Computed values

Task: estimate the HSE06 result for the arsenic vacancy near the interface between Al<sub>2</sub>O<sub>3</sub> and In-terminated InAs(001) (2.0 Å into the InAs from interface 1, the upper cation-terminated (001) face of InAs against Al<sub>2</sub>O<sub>3</sub>, site bonded to 4 In) (remark: one site in one model; one charge is only metastable; includes a wider rearrangement of the stack; the defect moves or rebonds away from this site; a charge may be bound only by the small cell; this method missed its lab check; includes rebonding).
Answer: vertical charge transition level above the InAs VBM (charge -1 → 0) 0.42 eV, relaxation energy after the vertical transition from charge -1 to 0 0.61 eV and offset ΔQ of the potential energy minima in the configuration coordinate diagram, 0/-1 25.0 amu^½ Å